According to optB88-vdW//rev-vdW-DF2, the Ir(111) surface reaction between an adsorbed hfac ligand and H2O* that produces H(hfac)* and OH* (Hhfac: hexafluoroacetylacetone (enol), hfac: hexafluoroacetylacetonate) (remark: the same calculation in rev-vdW-DF2 missed its lab check; a lower minimum lies just before the saddle; the top lies below the separated reactants or products) has an activation barrier from the separately adsorbed reactants of 0.10 eV.
At the RPBE//rev-vdW-DF2 level, the elementary step CH3C(O)C(CH)CH2* + O* → CH2C(CH)C(CH2)O* + OH* on Ru(10-11) (remark: the barrier may be too low, as DFT didn't follow the whole path) shows an activation barrier from the separately adsorbed reactants of 1.25 eV.
According to r2SCAN+rVV10//rev-vdW-DF2, the elementary step CH2NCHC(CH2)O* + O* → CH2C(O)CHNCH* + OH* on Cu(111) (remark: the same calculation in rev-vdW-DF2 missed its lab check) has an activation barrier from the separately adsorbed reactants of 1.09 eV.
At the RPBE//rev-vdW-DF2 level, the Mo(321) surface reaction step MoCl4(s) + BH2(s) → MoCl3(s) + BH2Cl(s), with (s) denoting an adsorbed surface species (remark: the barrier may be too low, as DFT didn't follow the whole path; a much lower path may exist; only an estimate, as no saddle converged; a reactant or product has no intact minimum) shows an activation barrier from the separately adsorbed reactants of 1.80 eV.